DFT results

Boltzmann equation in PET-OMat, on a structure that the potential relaxed and DFT didn't run on rhombohedral LaGdO2 (R-3m, no. 166), temperature: 300 finished: average fractional linewidth Γ/ω at T = 300 K from the phonon BTE with an ML potential = 0.48 %, MLIP-BTE fraction of phonon thermal conductivity arising from intermode tunneling at 300 K = 0.39 %, relative contribution of four-phonon processes to the scattering of heat-carrying modes at 300 K, from the Boltzmann transport equation with a machine-learned potential = 38.3 %, cutoff MFP giving half of the total lattice thermal conductivity at 300 K by the BTE with a machine-learned force field = 61.3 nm
Boltzmann equation in PET-MAD, on a structure that the potential relaxed and DFT didn't run on monoclinic Sn5Te6 (C2/m, no. 12), temperature: 300 finished: average fractional linewidth Γ/ω at T = 300 K from the phonon BTE with an ML potential = 3.20 %, relative contribution of four-phonon processes to the scattering of heat-carrying modes at 300 K, from the Boltzmann transport equation with a machine-learned potential = 12.0 %, cutoff MFP giving half of the total lattice thermal conductivity at 300 K by the BTE with a machine-learned force field = 13.3 nm
Boltzmann equation in PET-OMat, on a structure that the potential relaxed and DFT didn't run on monoclinic CaLa2CoO6 (P21/c, no. 14), temperature: 300 finished: average fractional linewidth Γ/ω at T = 300 K from the phonon BTE with an ML potential = 2.99 %, MLIP-BTE fraction of phonon thermal conductivity arising from intermode tunneling at 300 K = 15.58 %, relative contribution of four-phonon processes to the scattering of heat-carrying modes at 300 K, from the Boltzmann transport equation with a machine-learned potential = 5.4 %, cutoff MFP giving half of the total lattice thermal conductivity at 300 K by the BTE with a machine-learned force field = 21.8 nm
Boltzmann equation in PET-MAD, on a structure that the potential relaxed and DFT didn't run on tetragonal AgHg2GaTe4 (I-42m, no. 121), temperature: 300 finished: average fractional linewidth Γ/ω at T = 300 K from the phonon BTE with an ML potential = 8.05 %